First-principles data

| crystal | space group | case | method | remark | result |
|---|---|---|---|---|---|
| ZnInGaO4 | R3m | Mn on Zn's site | DD-RSH-CAM | - | nearest-neighbor Mn-O distance (charge state +3) 1.72 angstrom; magnitude of the Mn displacement from its lattice site for defect charge +3 0.08 angstrom; nearest-neighbor Mn-O distance (charge state +2) 1.82 angstrom; magnitude of the Mn displacement from its lattice site for defect charge +2 0.20 angstrom; nearest-neighbor Mn-O distance (charge state +1) 1.90 angstrom; magnitude of the Mn displacement from its lattice site for defect charge +1 0.18 angstrom |
| zirconia | P4_2/nmc | interstitial manganese | hybrid DFT (HSE06) | this charge state isn't settled | nearest-neighbor Mn-O distance (charge state +7) 1.82 angstrom; nearest-neighbor Mn-O distance (charge state +6) 1.81 angstrom; nearest-neighbor Mn-O distance (charge state +4) 1.84 angstrom; nearest-neighbor Mn-O distance (charge state +3) 1.85 angstrom; nearest-neighbor Mn-O distance (charge state +2) 2.06 angstrom; nearest-neighbor Mn-O distance (charge state +1) 2.13 angstrom |
| tetragonal tin monoxide | - | tin-site manganese | r2SCAN+rVV10 | - | nearest-neighbor Mn-O distance (charge state 0) 2.08 angstrom; magnitude of the Mn displacement from its lattice site for defect charge 0 0.35 angstrom |
| rutile titanium dioxide | - | interstitial manganese | DD-RSH-CAM | - | nearest-neighbor Mn-O distance (charge state +7) 1.79 angstrom; nearest-neighbor Mn-O distance (charge state +4) 1.80 angstrom; nearest-neighbor Mn-O distance (charge state +3) 1.80 angstrom; nearest-neighbor Mn-O distance (charge state +2) 1.94 angstrom; nearest-neighbor Mn-O distance (charge state +1) 1.93 angstrom |
| bixbyite indium oxide | Ia-3 | indium-site manganese, on the 24d site with 6 O neighbours at a mean 2.19 Å | DD-RSH-CAM | - | nearest-neighbor Mn-O distance (charge state 0) 1.93 angstrom; magnitude of the Mn displacement from its lattice site for defect charge 0 0.09 angstrom |
| alpha-Ga2O3 | R-3c | Mn on Ga's site | DD-RSH-CAM | - | nearest-neighbor Mn-O distance (charge state +4) 1.84 angstrom; magnitude of the Mn displacement from its lattice site for defect charge +4 0.36 angstrom; nearest-neighbor Mn-O distance (charge state +3) 1.84 angstrom; magnitude of the Mn displacement from its lattice site for defect charge +3 0.30 angstrom; nearest-neighbor Mn-O distance (charge state +2) 1.86 angstrom; magnitude of the Mn displacement from its lattice site for defect charge +2 0.22 angstrom |
| B4 zinc oxide | - | interstitial manganese | DD-RSH-CAM | this charge state isn't settled | nearest-neighbor Mn-O distance (charge state +3) 1.88 angstrom; nearest-neighbor Mn-O distance (charge state +2) 1.97 angstrom |
| B-tantalum pentoxide | C2/c | tantalum-site manganese | hybrid DFT (HSE06) | - | nearest-neighbor Mn-O distance (charge state +2) 1.77 angstrom; magnitude of the Mn displacement from its lattice site for defect charge +2 0.29 angstrom; nearest-neighbor Mn-O distance (charge state +1) 1.78 angstrom; magnitude of the Mn displacement from its lattice site for defect charge +1 0.26 angstrom; nearest-neighbor Mn-O distance (charge state 0) 1.82 angstrom; magnitude of the Mn displacement from its lattice site for defect charge 0 0.20 angstrom |
| monoclinic hafnium oxide | P2_1/c | interstitial manganese | DD-RSH-CAM | - | nearest-neighbor Mn-O distance (charge state +4) 1.80 angstrom; nearest-neighbor Mn-O distance (charge state +3) 1.83 angstrom; nearest-neighbor Mn-O distance (charge state +2) 1.89 angstrom; nearest-neighbor Mn-O distance (charge state +1) 2.03 angstrom; nearest-neighbor Mn-O distance (charge state 0) 2.05 angstrom; nearest-neighbor Mn-O distance (charge state -1) 2.06 angstrom |
| C-type yttrium oxide | - | yttrium-site manganese, on the 8a site with 6 O neighbours at a mean 2.28 Å | hybrid DFT (HSE06) | this charge state isn't settled | nearest-neighbor Mn-O distance (charge state +4) 1.81 angstrom; magnitude of the Mn displacement from its lattice site for defect charge +4 0.41 angstrom; nearest-neighbor Mn-O distance (charge state +2) 1.89 angstrom; magnitude of the Mn displacement from its lattice site for defect charge +2 0.16 angstrom; nearest-neighbor Mn-O distance (charge state +1) 1.99 angstrom; magnitude of the Mn displacement from its lattice site for defect charge +1 0.00 angstrom |